Computed values

With r2SCAN meta-GGA, we obtain for IrPSe in Pmn21 a hole mass (harmonic mean over directions) of 0.343 m_e.